DFT results

According to GGA-PBEsol, the (101) surface of Ti3WIr2 in P4/mmm (8.8 Å film) has a surface formation energy of 3.06 J m⁻².
According to GGA-PBEsol, the γ-iron disilicide (110) surface (film 7.6 angstroms in thickness) has a surface formation energy of 1.77 J m⁻².